W2IrPt (space group P4/mmm, No. 123) by HSE -> E_f -0.3 eV per atom
MoPt3Cu2 (space group P4/mmm) by HSE -> average volume per atom 14 Å³/atom
CsRb3Te4 (space group Pm, No. 6) by PET-OMAD-S (machine-learned potential) -> bulk modulus 14 GPa
MgHf2C (space group P63/mmc) by optB88-vdW -> N(E) within ~0.2 eV of EF 0.667 states/eV per atom
MgLaNO (space group Pmc21, No. 26) by GGA-PBEsol -> E_f -1.9 eV per atom
BaSrSe2O8 (space group P-3m1) by MACE-MPA-0 (machine-learned potential) -> single-crystal elastic constant C44 23.43 GPa, maximum phonon frequency at Γ (simulation cell) 844.8 cm^-1, isotropic Poisson ratio (VRH) 0.331, longitudinal sound velocity vl (polycrystalline) 4.484 km/s, shear sound speed (polycrystalline) 2.255 km/s, ΘD (elastic) 280.6 K
MoWIrNi (space group Fmmm) by MACE-MPA-0 (machine-learned potential) -> bulk modulus 293 GPa
aluminum niobate (AlNbO4) (space group Pnc2, No. 30) by HISS (remark: doubtful) -> hole effective mass (harmonic mean over directions) 2.021 m0